First-principles data

1. CO₂ on the Si-terminated PtSi(011) surface (axes b < a < c): detailed balance with unit sticking on optB88-vdW//rev-vdW-DF2 (remark: the same calculation in rev-vdW-DF2 missed its lab check on binding energies) base-10 logarithm of the desorption rate constant in s⁻¹ at 200 °C 10.7, base-10 logarithm of the desorption rate constant in s⁻¹ at 300 °C 11.6, base-10 logarithm of the desorption rate constant in s⁻¹ at 400 °C 12.2
2. AlH₃* on W(110): detailed balance with unit sticking on r2SCAN+rVV10//rev-vdW-DF2 (remark: the same calculation in rev-vdW-DF2 missed its lab check on binding energies) base-10 logarithm of the desorption rate constant in s⁻¹ at 200 °C -25.2, base-10 logarithm of the desorption rate constant in s⁻¹ at 300 °C -18.1, base-10 logarithm of the desorption rate constant in s⁻¹ at 400 °C -13.1
3. CH3I adsorbed on Al/Ir-terminated IrAl(110): detailed balance with unit sticking on optB88-vdW//rev-vdW-DF2 (remark: the same calculation in rev-vdW-DF2 missed its lab check on binding energies) base-10 logarithm of the desorption rate constant in s⁻¹ at 200 °C 6.4, base-10 logarithm of the desorption rate constant in s⁻¹ at 300 °C 7.9, base-10 logarithm of the desorption rate constant in s⁻¹ at 400 °C 8.9
4. (CH₃)₃CNH₂* on Mo(110): detailed balance with unit sticking on r2SCAN+rVV10//rev-vdW-DF2 (remark: the same calculation in rev-vdW-DF2 missed its lab check on binding energies) base-10 logarithm of the desorption rate constant in s⁻¹ at 200 °C 1.7, base-10 logarithm of the desorption rate constant in s⁻¹ at 300 °C 4.3, base-10 logarithm of the desorption rate constant in s⁻¹ at 400 °C 6.1
5. CH₂NH on the Al/Sc-terminated (111) surface of Al₃Sc: detailed balance with unit sticking on optB88-vdW//rev-vdW-DF2 (remark: the same calculation in rev-vdW-DF2 missed its lab check on binding energies) base-10 logarithm of the desorption rate constant in s⁻¹ at 200 °C -4.5, base-10 logarithm of the desorption rate constant in s⁻¹ at 300 °C -0.7, base-10 logarithm of the desorption rate constant in s⁻¹ at 400 °C 2.0
6. Al(CH₂CHCH₂)I₂ on the Al/Co-terminated (110) surface of CoAl: detailed balance with unit sticking on rev-vdW-DF2 (remark: this method missed its lab check on binding energies; an adsorbate has partly split; close to its periodic image, so may depend on the cell's size; some starts fell apart, so it may be short-lived) base-10 logarithm of the desorption rate constant in s⁻¹ at 200 °C -18.8, base-10 logarithm of the desorption rate constant in s⁻¹ at 300 °C -12.0, base-10 logarithm of the desorption rate constant in s⁻¹ at 400 °C -7.4
7. Ni(acac)2 adsorbed on Ni/Si-terminated NiSi(111), acac: acetylacetonate: detailed balance with unit sticking on optB88-vdW//rev-vdW-DF2 (remark: the same calculation in rev-vdW-DF2 missed its lab check on binding energies; an adsorbed state has a lower form, perhaps behind a barrier) base-10 logarithm of the desorption rate constant in s⁻¹ at 200 °C -8.0, base-10 logarithm of the desorption rate constant in s⁻¹ at 300 °C -3.1, base-10 logarithm of the desorption rate constant in s⁻¹ at 400 °C 0.3
8. PH₃* on Rh(211): detailed balance with unit sticking on RPBE//rev-vdW-DF2 (remark: the same calculation in rev-vdW-DF2 missed its lab check on binding energies) base-10 logarithm of the desorption rate constant in s⁻¹ at 200 °C 3.9, base-10 logarithm of the desorption rate constant in s⁻¹ at 300 °C 5.9, base-10 logarithm of the desorption rate constant in s⁻¹ at 400 °C 7.2